Compound; Space group; Functional; Shear modulus G [GPa]; E [GPa]; Lateral contraction ratio ν; Theoretical density [g/cm3]; Bulk modulus (K) [GPa]; Universal anisotropic index
BiB2O4F; P32; r²SCAN; 61.5; 152; 0.24; 6.17; 94.8; 0.19